Computed values

Q: What does r2SCAN+rVV10 give for an isolated SnO2(001) slab of 3 cation planes built from the α-PbO2-like Pbcn phase (indexing cell: 4.7 × 5.7 × 5.2 Å, adsorbates: none) (remark: not checked against measurements)?
A: The surface stress along the cell's 4.72 Å edge (positive if tensile) is 2.68 N/m, the surface stress perpendicular to the cell's 4.72 Å edge (positive if tensile) is 2.48 N/m and the magnitude of the shear surface stress along the cell's 4.72 Å edge is 0.00 N/m.